- As1 Si2 Te1 Zr2 (I4/mmm, #139): r²SCAN net magnetic moment μ 0.00 μB per atom
- B1 K1 O4 Si1 (P31c, #159): r²SCAN net magnetic moment μ 0.00 μB per atom
- K2Pb2S3 (I213): r²SCAN net magnetic moment μ 0.00 μB per atom
- Li1 O2 Tl1 (I4₁/amd, #141): r²SCAN net magnetic moment μ 0.00 μB per atom